DFT results

Q: What does RPBE+D3 give for a sheet of Bi2Se2Te (+1.6% biaxial strain in its plane)?
A: The electron affinity (EA) is 4.89 eV.

Q: What does HSEsol give for a sheet of SnO$_2$?
A: The electron affinity (EA) is 5.19 eV.